Ge-doped BAs (F-43m, 6.25% of B sites substituted, 2.3×10²¹ cm⁻³), neutral dopants in a periodic supercell, undoped r2SCAN lattice parameters, without SOC / r²SCAN (remark: not checked against measurements) / v_doped/v_undoped (band velocity at the Fermi surface, supercell folding corrected) 1 / spectral weight of the band crossing EF after unfolding 88 % / projection of the band onto Ge atoms at the Fermi surface 9.5 % / projected weight of the undoped band on the atom to be replaced, at the Fermi surface 2.8 %
MgZnO2 (Pmc21) with Sn on 3.12% of the Zn sites (6.6×10²⁰ cm⁻³), ordered alloy, periodic array of neutral dopants, at the undoped r2SCAN lattice, no spin-orbit coupling / TASK on r2SCAN geometries (remark: not checked against measurements) / ratio of doped to pristine conduction band velocity where EF would lie with one electron per dopant, corrected for the array's zone folding 0.93 / Bloch spectral weight of the unfolded CB where EF would lie if each dopant donated one electron 85 % / Sn-derived fraction of the conduction band (CB) at the nominal Fermi level for one electron per impurity 2.7 % / CB weight on replaced host atom (undoped, at EF for n = N_dopant) 1.1 %
Te-doped AlSb (F-43m, 6.25% of Sb sites substituted, 1.1×10²¹ cm⁻³), without spin-orbit coupling, r2SCAN+rVV10 cell size and shape kept as before doping, periodically spaced neutral dopants / TASK on r2SCAN geometries (remark: not checked against measurements) / v_doped/v_undoped (band velocity at the Fermi surface, supercell folding corrected) 0.99 / spectral weight of the band crossing EF after unfolding 90 % / projection of the band onto Te atoms at the Fermi surface 6.5 % / projected weight of the undoped band on the atom to be replaced, at the Fermi surface 3.5 %
Al:CdSe in the wurtzite (P6₃mc) structure at [Al] = 4.9×10²⁰ cm⁻³, i.e. 2.78% of the Cd sites, without spin-orbit coupling, r2SCAN+rVV10 cell size and shape kept as before doping, periodically spaced neutral dopants / TASK on r2SCAN geometries (remark: not checked against measurements) / v_doped/v_undoped (band velocity at the Fermi surface, supercell folding corrected) 0.99 / spectral weight of the band crossing EF after unfolding 98 % / projection of the band onto Al atoms at the Fermi surface 1.1 % / projected weight of the undoped band on the atom to be replaced, at the Fermi surface 1.5 %
Ge-doped AlSb (F-43m, 6.25% of Sb sites substituted, 1.1×10²¹ cm⁻³), without spin-orbit coupling, r2SCAN+rVV10 cell size and shape kept as before doping, periodically spaced neutral dopants / LAK on r2SCAN geometries (remark: not checked against measurements) / v_doped/v_undoped (band velocity at the Fermi surface, supercell folding corrected) 1 / spectral weight of the band crossing EF after unfolding 94 % / projection of the band onto Ge atoms at the Fermi surface 7.4 % / projected weight of the undoped band on the atom to be replaced, at the Fermi surface 5.3 %
Zn2SnO4 (P4122) doped with W on 3.12% of the Zn sites (7.7×10²⁰ cm⁻³), periodic neutral impurity centers of point group 2, first coordination shell of 6 O, pristine r2SCAN lattice vectors, non-SOC calculation / r²SCAN (remark: not checked against measurements) / v_doped/v_undoped (band velocity at the Fermi surface, supercell folding corrected) 0.97 / spectral weight of the band crossing EF after unfolding 97 % / projection of the band onto W atoms at the Fermi surface 2.2 % / projected weight of the undoped band on the atom to be replaced, at the Fermi surface 0.6 %
I-doped ZnSe (F-43m, 6.25% of Se sites substituted, 1.4×10²¹ cm⁻³), neutral dopants in a periodic supercell, undoped r2SCAN lattice parameters, without SOC / LAK on r2SCAN geometries (remark: not checked against measurements) / v_doped/v_undoped (band velocity at the Fermi surface, supercell folding corrected) 1 / spectral weight of the band crossing EF after unfolding 94 % / projection of the band onto I atoms at the Fermi surface 2.3 % / projected weight of the undoped band on the atom to be replaced, at the Fermi surface 2.7 %
MgZnO2:Sb (space group Pmc2₁) with Sb substituting 6.25% of Zn, [Sb_Zn] = 1.3×10²¹ cm⁻³, ordered alloy, periodic neutral dopants, undoped r2SCAN lattice, site symmetry m, no SOC / HSE06 on r2SCAN geometries (remark: not checked against measurements; another form is close in energy, and other methods may prefer it; the mass is rough, as the band is strongly mixed) / v_doped/v_undoped (band velocity at the Fermi surface, supercell folding corrected) 0.79
Ce-doped In2O3 (Ia-3, 9.5×10²⁰ cm⁻³, 3.12% of In sites substituted), periodic neutral impurity centers of point group 2, first coordination shell of 6 O, pristine r2SCAN lattice vectors, non-SOC calculation / TASK on r2SCAN geometries (remark: not checked against measurements; another form is close in energy, and other methods may prefer it; dopant states pin the Fermi level, so the carrier count is an estimate) / band velocity relative to the undoped band's (corrected for the array's band folding, conduction band, at the level that 0.5 electrons per dopant would reach) 0.96 / spectral weight kept by the unfolded band (conduction band, at the level that 0.5 electrons per dopant would reach) 89 % / share of the band on Ce (conduction band, at the level that 0.5 electrons per dopant would reach) 4.4 % / share of the band on the replaced atom before doping (conduction band, at the level that 0.5 electrons per dopant would reach) 1.8 %
ZnO:B (P6_3mc, N_B = 5.9×10²⁰ cm⁻³, substitutional on 1.39% of the Zn sublattice), periodically doped with neutral impurities, r2SCAN cell parameters from before doping, excluding SOC / LAK on r2SCAN geometries (remark: not checked against measurements) / v_doped/v_undoped (band velocity at the Fermi surface, supercell folding corrected) 0.99 / spectral weight of the band crossing EF after unfolding 97 % / projection of the band onto B atoms at the Fermi surface 0.3 % / projected weight of the undoped band on the atom to be replaced, at the Fermi surface 0.7 %
InAlP2 (P-4m2) with Zn on 3.12% of the Al sites (3.4×10²⁰ cm⁻³), ordered alloy, periodic array of neutral dopants, at the undoped r2SCAN lattice, no spin-orbit coupling / LAK on r2SCAN geometries (remark: not checked against measurements) / v_doped/v_undoped (band velocity at the Fermi surface, supercell folding corrected) 0.99 / spectral weight of the band crossing EF after unfolding 83 % / projection of the band onto Zn atoms at the Fermi surface 2.2 % / projected weight of the undoped band on the atom to be replaced, at the Fermi surface 0.2 %
C-doped BAs (F-43m, 6.25% of B sites substituted, 2.3×10²¹ cm⁻³), neutral dopants in a periodic supercell, undoped r2SCAN lattice parameters, without SOC / LAK on r2SCAN geometries (remark: not checked against measurements; the band is ill-defined at some k-points; the mass is rough, as the band is strongly mixed) / v_doped/v_undoped (band velocity at the Fermi surface, supercell folding corrected) 0.89